tetragonal Ta4N5 (I4/m), manganese at an interstitial site by optB86b-vdW on r²SCAN geometries → magnetic moment on the Mn atom 3.53 μ_B
wurtzite AlN (P63mc), Ti on Al's site, net spin 0 μB at charge +1 and 1 μB at charge 0 by HSE (remark: such values missed their lab check) → E(q = +1, Req of q = 0) − E(q = +1, Req of q = +1) 0.87 eV, SHR in charge state +1, from the geometry of charge state 0 11, ħΩ (charge +1, +1/0 configuration coordinate) 76 meV, E(q = 0, Req of q = +1) − E(q = 0, Req of q = 0) 0.86 eV, SHR in charge state 0, from the geometry of charge state +1 11, ħΩ (charge 0, +1/0 configuration coordinate) 71 meV